one Mn adatom at the triangular-microfaceted B step of the Mg(0001) surface was studied in transition-state theory on r²SCAN+rVV10 (remark: this method missed its lab check on barriers), where its jump rate per path over the step edge to the lower terrace at 25 °C equals 4e+07 s⁻¹, its jump rate per path over the step edge to the lower terrace at 100 °C equals 3e+08 s⁻¹, its jump rate per path over the step edge to the lower terrace at 250 °C equals 3e+09 s⁻¹ and its jump rate per path over the step edge to the lower terrace at 400 °C equals 1.1e+10 s⁻¹.
Within DFT-PBEsol, the band of the C-C stretch of CH bonded to two C (mixed with the bend of CH bonded to two C and Co; the 4th highest in wavenumber of 4 such; one mode per cell) at the reacting site after the step aniline → NHPh* + H* (aniline dissociates at a bond to H) on clean Co(0001) (in-plane cell area of 0.8 nm²) (remark: the product may have lower forms) is found to have a mean bond length ⟨r⟩ of the stretching bonds of 1.443 Å.
Sn-substituted Pca2₁ ZrO2, 6.25% of cation sites (film orientation (111), biaxial strain -2%, one Zr30Sn2O64 SQS, switching path: uniform, via Pbcm, oxygen through the cation planes) was studied in r²SCAN+rVV10, where its transition-state cell volume normalised by the number of cation sites equals 32.54 Å3 and its calculated band gap Eg (at the transition state) equals 4.42 eV.
Ga diffusion via vacancies in cubic RuAl [Pm-3m] (substitutional on the Ru site, paired with a Ru vacancy, chemical potentials limited by the elemental phases or spontaneous vacancy formation, competing compounds neglected) was studied in RPBE on r²SCAN geometries (remark: the same calculation in r2SCAN missed its lab check; an upper bound; diffusion in real samples may be far faster), where its Q with thermal equilibrium vacancies (Ru-rich limit) equals 3.63 eV and its Q with thermal equilibrium vacancies (Al-rich limit) equals 2.36 eV.
A B atom (bonded to 4 H, and to 3 Ru of the surface) of intact adsorbed BH3 on Ru(0001), with a full layer of H in fcc hollows (coverage 0.99 per nm²) was studied in PBEsol ΔSCF on r²SCAN+rVV10 geometries (remark: not checked against measurements; a bond of the surface opens), where its EB(B 1s) + Φ(adsorbate-free surface) − EB(B 1s of B bonded to 3 H in gas-phase BH3) equals -3.76 eV.
tetragonal (P42/nmc) Hf0.5Zr0.5O2 with Si on 6.25% of the cation sites and Ce on 6.25% of the cation sites (stress-free, one quasi-random Hf14Zr14Si2Ce2O64 cell) was studied in r²SCAN+rVV10 (remark: this method missed its lab check; the tetragonal cell is distorted, and is tetragonal only on average), where its E − E_Pca2_1 equals -71.0 meV per formula unit.
a-Ga-Sn-Zn-O (Ga:Sn:Zn = 1:2:4) containing an H_i defect (total charge -1, r(H–Ga) = 1.67 Å, r(H–Zn) = 1.73 Å, r(H···O) = 2.42 Å to the nearest O) was studied in DFT-r2SCAN (remark: a learned potential made the glass; this method's wavenumbers just missed their lab check), where its largest harmonic wavenumber of the hydrogen vibrations equals 1570 cm^-1 and its Bader charge of H equals -0.45 e.
One impact of a neutral 15 eV Ar atom on initially clean Cu(111) carrying 9.1 Cl per square nanometre (normal incidence, aim point 0.1 Å from the highest-lying Cu, line–atom distances 1.83 Å (Cl, 1.6 Å above top) and 1.97 Å (Cl, 1.6 Å above top), 0 K slab) was studied in r²SCAN molecular dynamics (remark: one trajectory, not a mean), where its highest recoil energy among the slab's copper atoms equals 1.62 eV and its highest recoil energy among the slab's chlorine atoms equals 2.79 eV.
Within ωB97M-V//r²SCAN+rVV10, GaMe3 adsorbed on hydroxylated α-Al2O3(1-102), with 4.1 terminal OH and 4.1 bridging OH per nm² (coverage 0.82 per nm², intact) (remark: not checked against measurements) is found to have an adsorption energy, negative when adsorption is favourable of -1.32 eV.
P on Se's site in zinc-blende ZnSe [F-43m] (in its lowest form at each charge) was studied in DFT-HSE06 (remark: not checked against measurements), where its lowest diagonal component of the elastic dipole tensor in its principal axes, for charge state +1 and a Fermi level at the valence band edge (positive if it swells the crystal) equals 2.2 eV, its elastic dipole tensor, middle principal component, q = +1, EF at VBM, positive if the defect expands the lattice equals 6.9 eV and its highest principal component of the elastic dipole tensor, P_max (charge state +1, Fermi level at the valence band maximum, positive for expansion of the host) equals 10.3 eV.
the aqueous AlCl2(H2O)-PH2 + OH⁻ reaction (Al–P cleavage, AlP cluster model) (3 extra explicit H2O, [etchant] = 1 M, hydrolysis pathway) was studied in ωB97M-V/SMD//B3LYP-D4 (remark: this method missed its lab check; includes the metal's uptake of water; the metal may hold too few waters), where its Eel(reactant complex) − Eel(separated reactants) equals -148.3 kJ/mol, its electronic energy of the transition state relative to the separated reactants (Al-P breaks and H transfer) equals -100.6 kJ/mol and its electronic energy of the exit-channel complex relative to the separated-reactant asymptote equals -217.3 kJ/mol.
Within rev-vdW-DF2, the splitting of surface-bound CH3OH into surface-bound CH2OH and H on the rhodium (111) surface already carrying 1.9 cyclopentadienyl ligands per square nanometer (in-plane cell area 1.57 nm²) is found to have a TS C···H distance (bond cleavage) of 1.51 Å, a ν‡ (magnitude of the imaginary frequency, fixed slab) of 886 cm^-1, a net QTAIM charge on the adsorbate in the transition state of -0.04 e and a zero-point energy contribution to the forward activation barrier of -0.15 eV.